Q: What does HSE06-D3(BJ)//r²SCAN+rVV10 with a ωB97M-V cluster correction give for the reaction CH3* + H* → CH4(g) (recombinative desorption) at neighbouring atoms of two dimers in one row (Ge-CH3 and Sn-H) on otherwise H-passivated Ge(001)-2×1 surface (surface cell area 2.56 nm²) (remark: not checked against measurements)?
A: The ΔE_rxn (separated products) is 1.04 eV, the reaction energy with products still adsorbed is 0.84 eV and the desorption energy E_des (gaseous product) is 0.20 eV.

Q: What does r2SCAN give for H diffusion along the Σ11 (113)[1-10] symmetric tilt grain boundary in fcc Ir (remark: this method missed its lab check)?
A: The Q along [1-10] (formation + migration) is 0.11 eV, the Q along [33-2] (formation + migration) is 0.57 eV, the activation energy in the easiest direction minus the bulk value is -0.19 eV and the activation energy in the easiest direction minus the bulk value, plus the segregation energy is -0.62 eV.